compound & space group & system & theory & remark & result \\
\hline
amorphous InGaZnO4 (cooled at 3 K/ps) & - & O atom (of a hydroxyl; neighbours Ga at 1.88 Å (which has 4 O), Zn at 2.09 Å (4 O), Zn at 2.39 Å (4 O); H at 0.974 Å; 0.97 Å from the defect) at interstitial H (charge +1; as a hydroxyl; nearest metals Zn at 2.6 Å, Ga at 2.6 Å, Zn at 2.7 Å, In at 2.8 Å and In at 3.2 Å) & HSE06 on r2SCAN geometries & such values missed their lab check; a learned potential made the glass; includes a lasting rearrangement of the glass & quadrupole coupling C_Q of ¹⁷O -6.27 MHz; field-gradient asymmetry η 0.51 \\
dissociative attachment process e + BCl(OH$_2$) → Cl⁻ + B(OH$_2$) in the gas phase & - & - & ωB97M-V//ωB97X-D3(BJ) & not checked against measurements & thermochemical threshold energy at 0 K 1.63 eV \\
α-cristobalite SiO$_2$(101) slab with single (Q3) silanols at a coverage of 4.9 nm⁻² & - & surface O atom (bonded to Si, and to Hf of the adsorbate; 0.3 Å below the adsorbate-free surface's top heavy atom) beside the adsorbed product of the step O-HfBr3* + NH3 → O-HfBr2(NH2)* + HBr (earlier: HfBr4 binds at O-H and loses Br as HBr), 0.61 nm⁻² coverage & r2SCAN+rVV10 & the product may have lower forms & bond length O-Si 1.61 Å; bond length O-Hf (to the adsorbate) 1.93 Å \\
Cu (111), bare & - & reaction [C4H9O3P]H* + Hf(NEtMe)4 → [C4H9O3P]Hf(NEtMe)3* + HNEtMe (Hf(NEtMe)4 = tetrakis(ethylmethylamido)hafnium) at a full inhibitor layer of butylphosphonic acid (bound by BuPO3H2 → PC4H10O3* + ½ H2; 5.4 per nm²), less one molecule per cell,, 1.48 nm² periodic slab, gas held at 10 Pa & transition-state theory on rev-vdW-DF2//r2SCAN+rVV10 & not checked against measurements; a chelated product may be lower; a product has no bond to the surface, and might desorb; an unconfirmed saddle; the reference layer relaxed to a lower form; with estimated vibrations & log10 of the reverse rate constant in s⁻¹ (250 °C) 0.1 \\
the reaction MoO(OH)Br2* → MoOBr2* + OH* on Mo(110) & - & - & rev-vdW-DF2 & further bonds break past the saddle & Mo-O distance in the transition state (breaking bond) 2.73 Å; magnitude of the transition state's imaginary frequency (rigid slab) 289 cm-1; net Bader charge on the adsorbate in the transition state -2.04 e; zero-point correction to the forward barrier -0.05 eV \\
hydroxyl-terminated α-Al$_2$O$_3$(0001), 15.3 bridging OH per nm² & - & reaction O-AlEt2* + H2O → O-AlEt(OH)* + C2H6 (co-reactant's ligand exchange; following O-H* + AlEt3 → O-AlEt2* + C2H6; the grafted Al is bonded to one O and one OH of the surface), 1.37 nm² simulation cell & transition-state theory on rev-vdW-DF2//r2SCAN+rVV10 & r2SCAN+rVV10 missed its lab check on barriers & log10 of the rate of crossing the barrier in s⁻¹ (from the gas at 1 Torr, per free site, 100 °C) 1.6; log10 of the rate of crossing the barrier in s⁻¹ (from the gas at 1 Torr, per free site, 200 °C) 1.7; log10 of the rate of crossing the barrier in s⁻¹ (from the gas at 1 Torr, per free site, 300 °C) 1.8; log10 of the rate of crossing the barrier in s⁻¹ (from the gas at 1 Torr, per free site, 400 °C) 1.8; log10 of the rate constant of crossing the barrier in s⁻¹ (from the adsorbed state, 100 °C) 3.9; log10 of the rate constant of crossing the barrier in s⁻¹ (from the adsorbed state, 200 °C) 5.7 \\
bare, unpassivated (001) surface of the C54 polymorph of TiSi$_2$ & - & Ta atom (in Cl4Ta; bonded to 4 Cl, and to 2 Si and 2 Ti of the surface) of reacted TaCl5 (split into Cl4Ta (on Si and Ti) and Cl (on Ti)), 0.64 nm⁻² coverage & RPBE ΔSCF on r2SCAN+rVV10 geometries & not checked against measurements; the thin slab distorts; the surface is metastable, as it has a lower form; other products may be lower; less sure for a transition metal in a compound & core-level Ta 4f7/2 binding-energy shift (relative to Ta bonded to 5 Cl in gaseous TaCl5, after adding the adsorbate-free surface's work function) -6.23 eV \\
adlayer of CoCp on Co/Si-terminated CoSi(100) & - & periodic surface cell of 1.17 square nanometres & RPBE//rev-vdW-DF2 & not checked against measurements; a forced packing, past saturation & mean formation energy per adsorbate (5.1 per nm², against Co(s), CH4(g) and H2(g)) 7.82 eV \\
the reaction HCOOH* → COOH* + H* on W(110) & - & - & rev-vdW-DF2 & not checked against measurements & reaction energy (each species adsorbed separately) -0.42 eV \\
alpha-Ga$_2$O$_3$ & R-3c & point defect $\mathrm{Ge_{Ga}}$, charge state +1, free-carrier scattering neglected, defect concentration 1 × 10²⁰ cm⁻³, directionally averaged & PBEsol (partly with r2SCAN force constants) + T-matrix and Boltzmann transport & the same calculation in r2SCAN missed its lab check on dopants that give free carriers; the defect's scattering is probably a little low & reduction of the lattice thermal conductivity at 300 K 1.5 %; added thermal resistivity at 300 K 1.0 m K/kW \\
gaseous Ge(NHMe)(NEtMe) & - & name: (ethylmethylamido)(methylamido)germanium & ωB97M-V without VV10//ωB97X-D3(BJ) & - & dipole moment 1.27 D \\
β-Mo$_2$N(001) surface reaction Mo(NH)(OH)(ad) + H(ad) → Mo(NH)(ad) + H$_2$O(ad) (Mo/N termination) & - & - & optB88-vdW//rev-vdW-DF2 & this method puts whole depositions too far uphill; the program warned about an electronic state & reaction energy (each species adsorbed separately) 1.98 eV \\